{"compound": "AgPdZr", "space_group": "P6₃/mmc", "system": "neutral Ag-on-Pd antisite defect (Ag_Pd), 36-atom supercell, elemental reference states", "method": "r2SCAN+SOC", "remark": "doubtful: it includes the strain energy of another functional's geometry", "E_form [eV]": 1.42}
{"compound": "NiInSb", "space_group": "F4̄3m", "system": "neutral Sb-on-Ni antisite defect (Sb_Ni), 24-atom supercell, elemental reference states", "method": "optB88-vdW", "remark": "doubtful: it includes the strain energy of another functional's geometry", "E_form [eV]": 3.60}
{"compound": "AuPd₄Pt₃", "space_group": "C2/m", "system": "neutral Au-on-Pd antisite defect (Au_Pd) (next to 3 Au, 4 Pd and 5 Pt), 32-atom supercell, elemental reference states", "method": "r2SCAN meta-GGA", "E_form [eV]": 0.11}
{"compound": "Al₃Cu₂Ir", "space_group": "P4/mmm", "system": "neutral Al-on-Cu antisite defect (Al_Cu), 24-atom supercell, elemental reference states", "method": "rev-vdW-DF2", "remark": "doubtful: it includes the strain energy of another functional's geometry", "E_form [eV]": 1.22}
{"compound": "Zr2Sn3S3Se7", "space_group": "Cm", "system": "neutral F interstitial, 30-atom cell, from the pure elements", "method": "r2SCAN+D3(BJ)", "E_form [eV]": -2.61}
{"compound": "Ga₆N₅Sb", "space_group": "Pm", "system": "neutral N vacancy (V_N) (site 3 of 5), 24-atom supercell, elemental reference states", "method": "r2SCAN meta-GGA", "E_form [eV]": 0.64}
{"compound": "Y2Pd2Ga", "space_group": "P4/mbm", "system": "neutral Pd-on-Ga antisite, 30-atom cell, from the pure elements", "method": "PET-OMAD-S (machine-learned potential)", "E_form [eV]": 0.07}
{"compound": "V₃WSeTe₇", "space_group": "R3m", "system": "neutral Se-on-Te antisite defect (Se_Te) (site 7 of 7), 36-atom supercell, elemental reference states", "method": "SOGGA", "remark": "doubtful: it includes the strain energy of another functional's geometry", "E_form [eV]": -0.46}
{"compound": "Fe2Pt4Ni3", "space_group": "C2/m", "system": "neutral Ni vacancy (next to 4 Fe and 8 Pt), 36-atom cell, from the pure elements", "method": "r2SCAN meta-GGA", "E_form [eV]": 1.00}
{"compound": "Sn2Ge3Si3", "space_group": "Amm2", "system": "neutral Sn vacancy, 32-atom cell, from the pure elements", "method": "HSE06 hybrid DFT", "remark": "doubtful: it includes the strain energy of another functional's geometry", "E_form [eV]": 2.63}
{"compound": "Mg₃Ca₄H₁₄", "space_group": "P31m", "system": "neutral Ca vacancy (V_Ca) (site 2 of 2), 63-atom supercell, elemental reference states", "method": "r2SCAN meta-GGA", "E_form [eV]": 7.29}
{"compound": "Zn₄S₂SeTe", "space_group": "I4̄", "system": "neutral interstitial Li (Liᵢ), 32-atom supercell, elemental reference states", "method": "DFT-LDA", "remark": "doubtful: it includes the strain energy of another functional's geometry", "E_form [eV]": 0.36}
{"compound": "SrGe2I6", "system": "neutral I vacancy (next to 3 Ge) in a sheet, 27-atom cell, from the pure elements", "method": "GAM", "remark": "doubtful: it includes the strain energy of another functional's geometry", "E_form [eV]": 1.98}
{"compound": "CrMgF₆", "space_group": "P312", "system": "neutral F self-interstitial (Fᵢ), 24-atom supercell, elemental reference states", "method": "r2SCAN meta-GGA", "E_form [eV]": 1.62}
{"compound": "Hf4S5Se2Te", "space_group": "Cm", "system": "neutral Hf vacancy (next to 3 S, 1 Se and 2 Te), 24-atom cell, from the pure elements", "method": "OFR2", "remark": "doubtful: it includes the strain energy of another functional's geometry", "E_form [eV]": 5.15}
{"compound": "Al₈NiY₂", "space_group": "P4/mmm", "system": "neutral Al self-interstitial (Alᵢ), 33-atom supercell, elemental reference states", "method": "HSE06 hybrid DFT", "remark": "doubtful: it includes the strain energy of another functional's geometry", "E_form [eV]": 1.52}